Pd4PtBi2 [C2/m] / r²SCAN / rigidity modulus 28.9 GPa / Young's modulus of elasticity 80.6 GPa / Poisson ratio 0.39 / density ρ 13.1 g/cm^3 / inverse volume compressibility 127 GPa / universal anisotropy index A^U 1.3
orthorhombic Nb3VB7 [No. 63] / r²SCAN / rigidity modulus 215 GPa / Young's modulus of elasticity 515 GPa / Poisson ratio 0.20 / density ρ 6.56 g/cm^3 / inverse volume compressibility 283 GPa / universal anisotropy index A^U 0.07
triclinic Nb3MoMn8 [No. 1] / r²SCAN / rigidity modulus 96.0 GPa / Young's modulus of elasticity 226 GPa / Poisson ratio 0.18 / density ρ 7.84 g/cm^3 / inverse volume compressibility 117 GPa / universal anisotropy index A^U 0.03
orthorhombic Ba2Pt2In [No. 71] / r²SCAN / rigidity modulus 21.0 GPa / Young's modulus of elasticity 56.2 GPa / Poisson ratio 0.34 / density ρ 9.33 g/cm^3 / inverse volume compressibility 56.3 GPa / universal anisotropy index A^U 0.24
trigonal HfNbGaC [No. 164] / r²SCAN / rigidity modulus 115 GPa / Young's modulus of elasticity 280 GPa / Poisson ratio 0.22 / density ρ 9.58 g/cm^3 / inverse volume compressibility 167 GPa / universal anisotropy index A^U 0.04
TeSO4 [Cc] / r²SCAN / rigidity modulus 19.2 GPa / Young's modulus of elasticity 45.9 GPa / Poisson ratio 0.20 / density ρ 4.10 g/cm^3 / inverse volume compressibility 24.4 GPa / universal anisotropy index A^U 3.0
monoclinic Bi3CuO6 [No. 10] / r²SCAN / rigidity modulus 36.6 GPa / Young's modulus of elasticity 97.0 GPa / Poisson ratio 0.33 / density ρ 8.94 g/cm^3 / inverse volume compressibility 87.2 GPa / universal anisotropy index A^U 1.8
tetragonal Pd5InAs [No. 123] / r²SCAN / rigidity modulus 59.2 GPa / Young's modulus of elasticity 158 GPa / Poisson ratio 0.34 / density ρ 10.6 g/cm^3 / inverse volume compressibility 161 GPa / universal anisotropy index A^U 0.35